DFT results

RPBE-D3//r2SCAN+rVV10 run on ClF3 adsorbed on the hydroxylated monoclinic HfO2 (-111) surface (2.3 terminal OH/nm² and 2.3 bridging OH/nm²), non-dissociative adsorption, θ = 0.76 nm⁻² (remark: not checked against measurements; partly dissociated, with a bond stretched by over 18%; at best metastable, as a reacted form is lower in r2SCAN+rVV10) finished: E_slab+ads − E_slab − E_ads,free = -1.45 eV
HSE06-D3//r2SCAN+rVV10 run on Ti(OMe)4 adsorbed on Si(100)-(2×1), with one Cl on each dimer atom, coverage 0.85 per nm², reacted: TiC4H12O4Cl (with Cl from the surface, on Si) (remark: not checked against measurements; counts from the monomer, though the vapour can be largely dimers; other products may be lower) finished: adsorption energy with surface reaction, referenced to the gas-phase molecule (exothermic negative) = -0.81 eV
rev-vdW-DF2 run on the reaction AlH3F* → AlH3* + F* on Al-terminated Al3Ti(110) (remark: this method puts whole depositions too far uphill) finished: ΔrE for separately adsorbed species = 0.27 eV
ωB97M-V/C-PCM//B3LYP-D4 with no outer waters run on reaction of [Ni(H2O)6]²⁺ with C6H5O3⁻ in water to give [Ni(C6H5O3)(H2O)4]⁺ and 2 H2O, ligand, in any protonation state: maltolate (remark: the same calculation in ωB97M-V/SMD missed its lab check) finished: log₁₀ K_bind (25 °C) = 21.5
r2SCAN+rVV10 run on reduced-density amorphous SiO2, one N2 molecule, lowest-energy interstitial site of one cell, centre 3.26 Å from the nearest pristine host atom, shortest contact with the host N···O 3.17 Å, static configuration (remark: the glass is a bond-switching model) finished: harmonic wavenumber ν̃ of the highest-frequency guest mode in a rigid glass matrix = 2500 cm-1, harmonic wavenumber ν̃ of the 2nd highest guest mode in a rigid glass matrix = 110 cm-1, 3rd highest harmonic frequency of the guest (host atoms fixed) = 70 cm-1, harmonic wavenumber ν̃ of the 4th highest guest mode in a rigid glass matrix = 70 cm-1, harmonic wavenumber ν̃ of the 5th highest guest mode in a rigid glass matrix = 40 cm-1, harmonic wavenumber ν̃ of the 6th highest guest mode in a rigid glass matrix = 40 cm-1
r2SCAN + spin-orbit coupling + Boltzmann transport with a constant mean free path run on Y5Ru2 intermetallic (C2/c, No. 15), r²SCAN geometry, b < c < a setting (remark: not checked against measurements) finished: transverse orbital magnetoresistance Δρ/ρ at Bλ = 100 T nm (averaged over three axes) = 5.0 %, transverse orbital magnetoresistance Δρ/ρ at Bλ = 1000 T nm (averaged over three axes) = 110 %, longitudinal orbital MR ratio [ρ(B) − ρ(0)]/ρ(0) at Bℓ = 100 T nm, three-axis mean = 2.5 %, longitudinal orbital MR ratio [ρ(B) − ρ(0)]/ρ(0) at Bℓ = 1000 T nm, three-axis mean = 45 %
RPBE//rev-vdW-DF2 run on decomposition of surface-bound SiCl(CH3)2 to surface-bound Si(CH3)2 and chlorine adatom on Ir(111) (remark: not checked against measurements) finished: ΔrE for separately adsorbed species = 0.00 eV
rev-vdW-DF2 run on CH3C(O)CHCHCHCH adsorbed on Rh(211) finished: shortest adsorbate-to-substrate C–Rh bond distance = 2.03 Å, shortest adsorbate-to-substrate O–Rh bond distance = 2.03 Å, maximum C-C bond length within the adsorbate = 1.50 Å, adsorbate C–O bond length = 1.32 Å
r2SCAN+rVV10 run on Pt adatom on Ru(0001) (remark: this method missed its lab check on barriers) finished: Ea for hopping along the fast-diffusion direction = 0.287 eV
r2SCAN+rVV10 run on rhombohedral GeTe, Mn_{Ge} defect finished: unpaired-spin count for q = 0 = 5, on-site magnetic moment of Mn in the 0 charge state, integrated over the PAW sphere = 4.37 μB
ωB97M-V//ωB97X-D3(BJ) run on gas-phase electron-impact dissociative ionization e + BF(NH3) → B(NH3)⁺ + F + 2e (remark: not checked against measurements) finished: Eth (thermochemical, 0 K) = 13.16 eV
scalar-relativistic LDA run on free pair of neutral nickel and niobium atoms, most stable electronic state found, E = 0 for the dissociated atoms (remark: not checked against measurements) finished: interatomic potential at 0.25 Å = 11573.7 eV, interatomic potential at 0.3 Å = 7445.3 eV, interatomic potential at 0.35 Å = 4978.5 eV, interatomic potential at 0.4 Å = 3465.9 eV, interatomic potential at 0.45 Å = 2466.0 eV, interatomic potential at 0.5 Å = 1799.2 eV
transition-state theory on rev-vdW-DF2//r2SCAN+rVV10 run on clean molybdenum (110) surface, reaction Mo(cht)(CO)3 → Mo(cht)(CO)3* (between the inhibitors; Mo(cht)(CO)3 = tricarbonyl(cycloheptatriene)molybdenum) at a full inhibitor layer of ethanol (bound by EtOH → C2H5O* + ½ H2; 5.9 per nm²), less one molecule per cell,, 10 Pa gas pressure, 1.54 nm² cell (remark: not checked against measurements; from a constrained structure, not a true saddle; the inhibitors move aside, over an unknown barrier; the reference layer relaxed to a lower form; the top may be a constrained point on the way into the layer; with estimated vibrations) finished: log10 of the net turnover frequency in s⁻¹ at 150 °C, neglecting competing reactions = -13.7, log10 of the net turnover frequency in s⁻¹ at 250 °C, neglecting competing reactions = -11.9, log10 of the net turnover frequency in s⁻¹ at 350 °C, neglecting competing reactions = -10.6
r2SCAN-D4//ωB97X-D3(BJ) run on the reactant complex of the gas-phase reaction Si(CH3)2(N(CH3)2)2 + Si(OH)(OSiH3)3 → Si(CH3)2(N(CH3)2)(OSi(OSiH3)3) + HN(CH3)2, singlet; second reactant: a molecular model of a lone silanol; surface modeled: silica (remark: not checked against measurements) finished: ΔH(298 K) relative to separated reactants = -53.8 kJ/mol
r²SCAN run on glassy InGaZnO4, O atom (bonded to 2 Ga and 1 Zn; 2.65 Å from the defect) at an O vacancy holding one H (charge +1; as H on metal; the missing O was bonded to 1 In, 2 Ga and 1 Zn; nearest metals Zn at 2.0 Å, Ga at 2.2 Å, In at 2.3 Å, Zn at 3.3 Å and Ga at 3.4 Å) (remark: such values missed their lab check; a learned potential made the glass; includes a lasting rearrangement of the glass) finished: ¹⁷O QCC (C_Q) = 4.34 MHz, electric-field-gradient (EFG) asymmetry η = 0.79
ωB97X-D3(BJ) run on gaseous VOF2, name: difluorooxovanadium finished: harmonic wavenumber of normal mode 1 of 6 in order of increasing frequency = 58 cm-1, harmonic wavenumber of normal mode 2 of 6 in order of increasing frequency = 197 cm-1, harmonic wavenumber of normal mode 3 of 6 in order of increasing frequency = 284 cm-1, harmonic wavenumber of normal mode 4 of 6 in order of increasing frequency = 679 cm-1, harmonic wavenumber of normal mode 5 of 6 in order of increasing frequency = 790 cm-1, harmonic wavenumber of normal mode 6 of 6 in order of increasing frequency = 1157 cm-1